1. TlIn₂F₇ (thallium indium fluoride) (Imm2, No. 44), (011) facet, another cut: r2SCAN+rVV10 surface energy 0.52 J/m²
2. VO2F (P212121), (230) surface: r2SCAN+rVV10 surface energy 0.48 J/m²
3. Ti2RuBe (P4/mmm), (110) surface: r2SCAN surface energy 2.55 J/m²
4. intermetallic ZrAg₆Al₂ (I4/mmm, No. 139), (001) facet: PBEsol surface energy 1.06 J/m²
5. BaSrAg₄Si₂S₈ (P222, No. 16), (001) facet: r2SCAN+rVV10 surface energy 0.53 J/m²
6. AcWN₃ (actinium tungsten nitride) (R3c, No. 161), (112̄3) facet: r2SCAN (remark: may be polar) surface energy 1.61 J/m²
7. Cu₃HfTa₃O₁₂ (copper hafnium tantalum oxide) (R3̄, No. 148), (123̄2) facet: r2SCAN (remark: perhaps lowered by a distortion) surface energy 0.13 J/m²
8. InAl₃N₄ (indium aluminum nitride) (Cm, No. 8), (111̄) facet: r2SCAN surface energy 1.94 J/m²
9. K₃Cu₃W₂S₇ (potassium copper tungsten sulfide) (P2₁, No. 4), (100) facet: r2SCAN surface energy 0.04 J/m²
10. Pb₂PoO₆ (P3̄1m, No. 162), (101̄2) facet: r2SCAN surface energy 0.69 J/m²
11. Sn₅GeO₁₂ (Pmmm, No. 47), (130) facet: r2SCAN+rVV10 surface energy 1.56 J/m²
12. antiperovskite La₃InO (Pm3̄m, No. 221), (111) facet: r2SCAN surface energy 1.00 J/m²